r2SCAN+D3(BJ)-ATM gives ordered CsLiCdTe₁.₅Se₀.₅ in C2, no. 5 a calculated smallest direct gap of 2.095 eV.
DFT-HSE06 gives CaZn₄Se₄Te in Imm2, no. 44 (strained +3% in shear between [100] and [010]) a calculated smallest direct gap of 2.012 eV.
DFT-HSE06 predicts that CsScBiH in P3m1, no. 156 has a calculated smallest direct gap of 2.404 eV and a hole mass (harmonic mean over directions) of 1.827 m_e.
DFT-HSE06 gives BaAg₂SiSe₄ in I4̄2m, no. 121 (ε_biax = +0.5% in the (001) plane) a calculated smallest direct gap of 1.957 eV, an energy relative to the unstrained cell of 0.290 meV/atom and a mean in-plane stress, positive in tension of 0.357 GPa.
HISS gives MgAu₂SnTe₄ in I4̄, no. 82 (cell parameters taken from MgAg₂SnTe₄) a calculated smallest direct gap of 0.406 eV.
DD-r2SCANH predicts that AgCd₂AlS₄ in I4̄2m, no. 121 (cell parameters taken from AgHg₂AlS₄) has a calculated smallest direct gap of 3.007 eV.
GW (G0W0@r2SCAN) predicts that ordered AlP₀.₆As₀.₄ in Imm2, no. 44 (P = 2 GPa) has a calculated smallest direct gap of 2.112 eV.
DFT-HSE06 gives Si2GeSn in R3m (+2.4% biaxial strain in the (0001) plane, other dimensions held) a calculated smallest direct gap of 0.312 eV.
DFT-HSE06 predicts that ScGa2AlN4 in P-42m (-1.6% biaxial strain in the (100) plane) has a calculated smallest direct gap of 4.182 eV.
DFT-HSE06 predicts that ordered Zn₀.₄Cd₀.₆S₀.₂Se₀.₈ in Imm2, no. 44 has a calculated smallest direct gap of 1.948 eV.
DFT-r2SCAN gives KMg₄As₃ in R3̄m, no. 166 a calculated smallest direct gap of 1.360 eV.
evGW0@PBEsol gives CsRbCd2P2 in P4mm (on the lattice of CsRbCd2As2) a calculated smallest direct gap of 0.985 eV.
HSE06+D3(BJ) gives ZrHf₂S₃Se₃ in P3m1, no. 156 a calculated smallest direct gap of 1.892 eV and a hole mass (harmonic mean over directions) of 0.524 m_e.
evGW@r2SCAN predicts that AgCu₂PS₄ in Pmn2₁, no. 31 has a calculated smallest direct gap of 2.307 eV.
DFT-r2SCAN predicts that LaBiO2Se in P21/m (+3% uniaxial strain along [001], other dimensions held) has a calculated smallest direct gap of 2.748 eV.
GW (G0W0@PBEsol) predicts that PbMg₄Te₂Se₃ in Cm, no. 8 has a calculated smallest direct gap of 2.965 eV.